crystal; symmetry; case; method; remark; surface energy [J/m2]
tetragonal Ta3Nb4Mn; #123; (110) surface plane, 6.8 Å thick; DFT-HSE06; doubtful: it includes the strain energy of another functional's geometry; 1.91
rhombohedral MgTi2C; #166; (11-20) surface plane, 9.2 Å thick; PET-MAD-S 1.6 (machine-learned potential); -; 2.30
orthorhombic tellurium dioxide (TeO2); #46; (010) surface plane, 13.1 Å thick; DFT-HSE06; -; 0.31
rhombohedral Ta2W3Mo2; #166; (10-11) surface plane, 11.4 Å thick; DFT-r2SCAN; -; 3.53
orthorhombic Co5CuAl6; #65; (010) surface plane, 12.1 Å thick; DFT-r2SCAN; doubtful: it includes the strain energy of another functional's geometry; 2.23
trigonal Mg2CdZnSe4; #156; (11-20) surface plane, 10.4 Å thick; DFT-PBEsol; -; 0.37
rhombohedral CuSiAsS; #160; (11-20) surface plane, 5.6 Å thick; HISS; doubtful: it includes the strain energy of another functional's geometry; 0.79
TaNb2Si6; C222; (001) surface, 6.6 Å film; PET-OMat-S (machine-learned potential); -; 1.84